Computed values

Crystal & Space group & Case & Functional & Remark & Result \\
\hline
O on N's site beside O on N's site in free-standing monolayer h-BN & - & - & hybrid DFT (HSE06) & a charge is only barely stable & charge state with the lowest formation energy at midgap E$_F$ 0.00 e; q$_{max}$ (stable charge states) 2 e; most negative thermodynamically stable charge -1 e \\
single Pb atom on free-standing monolayer 1H-MoS$_2$ with one S of the top layer substituted by O & - & - & RPBE on r²SCAN+rVV10 geometries & not checked against measurements; assumes that the spin changes freely & activation energy for passing through the sheet from above, starting from the landing site 7.44 eV; bottom-to-top penetration barrier (E$_b$) from the as-landed adsorbed state 7.46 eV \\
gaseous RhH(SiCl3)(EtCp) & - & - & ωB97X-D3(BJ) & - & dipole moment 3.74 D \\
amorphous In-Ga-Zn oxide (In:Ga:Zn = 1:4:1) & - & O atom (bonded to 3 Ga; 3.47 Å from the defect) at interstitial H (charge -1; as H on metal; nearest metals Ga at 1.7 Å, Zn at 1.9 Å, Zn at 2.6 Å, Ga at 3.1 Å and Ga at 3.3 Å) & HSE06 on r²SCAN geometries & such values missed their lab check; a learned potential made the glass; usually not the lowest form at this charge & ¹⁷O NMR quadrupolar coupling parameter C_Q 6.02 MHz \\
amorphous Ga-Zn oxide (Ga:Zn = 1:2) & - & O atom (bonded to 2 Ga and 1 Zn at 1.83 to 2.03 Å) (the lower in coupling of 2 such), defect-free, quenched sample 6 & DFT (r2SCAN) & such values missed their lab check; a learned potential made the glass & ¹⁷O NMR quadrupolar coupling parameter C_Q 5.73 MHz; asymmetry parameter η of the electric field gradient tensor 0.41 \\
amorphous La2Si2O7 & - & reaction Si-O + CH3OH → Si-OCH3 + H-O of one molecule with one Si-O bond, at one 1.62 Å bond picked for a low transition state, with the attacked Si bonded to 4 O, and the leaving O to 1 Si and 2 La at angles of 85° and 125° to the bond & transition-state theory on r²SCAN+rVV10 & not checked against measurements; a learned potential made the glass; other bonds change too; the search is unsure in glasses with a metal; includes the molecule's move from another atom, where it may react more easily; rough, as the saddle's unstable mode wasn't resolved; no tunnelling or back reaction & base-10 logarithm of the unimolecular rate constant in s⁻¹ for reaction of the pre-reactive complex at 400 °C 5.2; base-10 logarithm of the unimolecular rate constant in s⁻¹ for reaction of the pre-reactive complex at 900 °C 8.5 \\
interstitial O in the HfO$_2$/Ge(001) interface region & - & 5.9 Å into the amorphous HfO2 from interface 1, the upper (001) face of Ge against HfO2, bonded to 3 Hf + 1 O at charge 0, bonded to 3 Hf at charge -2 & HISS & one site in one model; includes a wider rearrangement of the stack; the defect moves or rebonds away from this site; its depth differs with its charge; the same calculation in HSE06 missed its lab check & effective U for charge state -1 -1.89 eV \\
monoclinic ZrO2 & P21/c & Cr on Zr's site, charge -2, spin 2, about C1 symmetry, nucleus: O with 3 Zr at 2.07 to 2.16 Å, 2.78 Å from the atom with the most spin & r²SCAN on HSE06 geometries & - & ¹⁷O quadrupole coupling constant -0.79 MHz; atomic spin population (Voronoi partitioning) 0.022 electrons \\
clean Ru(0001) & - & band of the C-C stretch of CH bonded to two C and Ru (mixed with the bend of CH bonded to two C and Ru; the 2nd highest in wavenumber of 5 such; 2 modes per cell) at the reacting site after the step RuCp2 → Ru(C5H5)* + C5H5*, 1.0 nm² surface cell & r²SCAN+rVV10 & such values missed their lab check in r2SCAN+rVV10; the product may have lower forms & minimum harmonic wavenumber among the band's modes 1298 cm-1; maximum harmonic wavenumber among the band's modes 1303 cm-1 \\
MgZn3Se4 & P-43m & W on Mg's site, an ordered alloy & r²SCAN with HSE06 band edges & - & zero-phonon line energy E$_{ZPL}$ for capture of a hole by the defect with charge +1 1.53 eV; relaxation energy E$_{rel}$ (hole capture, initial charge +1) 0.43 eV; average phonon energy for hole capture in charge state +1 21 meV; lower-bound estimate of the Huang–Rhys parameter S for hole trapping in charge state +1 20.4; classical nonradiative hole-trapping barrier (defect charge +1 before capture) 0.70 eV; 300 K emission peak width (FWHM) for capture of a VBM hole by the +1 charge state 0.36 eV \\
single Rh-for-Al substitution 4.1 Å under the mixed Al–Co termination of CoAl(110) & - & - & rev-vdW-DF2 & - & Rh z-coordinate relative to the top atoms of the clean slab (positive towards vacuum) -4.09 Å; distance of Rh from the ideal lattice position 0.04 Å; closest rhodium–cobalt contact distance 2.48 Å; closest rhodium–aluminum contact distance 2.78 Å; Rh Bader charge -0.79 e; maximum host-atom displacement Δr$_{max}$ 0.08 Å \\
amorphous SiO$_2$ with 4.1 F atoms/nm² & - & C atom (bonded to 2 H, N and C; C-N 1.51 Å, C-C 1.52 Å) of intact adsorbed Hf(NEt2)4, at a coverage of 0.69/nm² & HSE06 ΔSCF on r²SCAN+rVV10 geometries & its lab check passed, but had no case like this; one small patch, and a learned potential made the glass; the surface is metastable, as it has a lower form & BE(C 1s) relative to E$_{vac}$ of the surface prior to adsorption (single-line experimental calibration) 291.82 eV \\
indium zinc oxide (amorphous, 1 In per 2 Zn) & - & Zn atom (neighbours O at 1.88, 1.98 and 2.01 Å; H at 1.68 Å; nearest metal Zn at 2.88 Å; 1.68 Å from the defect) at an O vacancy with two H 4.1 and 4.2 Å away (charge 0; as two H on metals; the missing O was bonded to 4 In; the metals nearest to the vacant site are In at 2.3 Å, In at 2.6 Å, In at 2.6 Å, In at 2.8 Å and Zn at 3.0 Å) & LAK ΔSCF on r²SCAN geometries & not checked against measurements; a learned potential made the glass & ΔBE(Zn 2p) relative to the Zn mean in the defect-free film -0.04 eV \\
Si(100)-(2×1), with one H on each dimer atom & - & reaction Si-H* + AlH3(NMe3) → Si-AlH2(NMe3)* + H2 (ligand exchange on a hydrogen-ended surface), 1.18 nm² cell & transition-state theory on r²SCAN+rVV10 & not checked against measurements & base-10 logarithm of the forward reaction rate constant (s⁻¹) from the adsorbed complex at 100 °C -2.6; base-10 logarithm of the forward reaction rate constant (s⁻¹) from the adsorbed complex at 200 °C 0.6; base-10 logarithm of the forward reaction rate constant (s⁻¹) from the adsorbed complex at 300 °C 2.8; base-10 logarithm of the forward reaction rate constant (s⁻¹) from the adsorbed complex at 400 °C 4.3 \\
aqueous cleavage of the In-O bond of In(OH)2(H2O)-OGa(OH)2(H2O) (a cluster model of an oxide of In, Ga, Zn or Sn, such as IGZO or ITO) by H2O2 (keeping its O-O bond) & - & extra explicit waters: 3, etchant: 1 M, path: new group binds to the metal first & ωB97M-V/SMD//B3LYP-D4 & this method missed its lab check; the metal has fewer neighbors than in many solids, so may react far more easily than its film; the metal may hold too few waters; ωB97M-V's barriers on metals are below measured ones; forms with a further bridge, which can be much lower, were left out & gas-phase electronic contribution to ΔG‡ at 25 °C 48.5 kJ mol⁻¹; continuum solvation term of the activation Gibbs energy ΔG‡ at 25 °C -1.1 kJ mol⁻¹; ZPE contribution to ΔG‡ at 25 °C -6.4 kJ mol⁻¹; thermal enthalpy term in the activation free energy at 25 °C 1.6 kJ mol⁻¹; −TΔS‡ at 25 °C -3.4 kJ mol⁻¹ \\
bare In0.5Ga0.5As(110) & - & etch step (*As)2(*AsBr)InBr → the surface without it + InBr(g) (InBr leaving; once the site has reacted with 1 Br2), 1.46 nm² cell & r²SCAN+rVV10 & not checked against measurements; it's only for a move to another site; the alloy is an ordered stand-in & ΔE$_{rxn}$ before desorption of the products 1.47 eV \\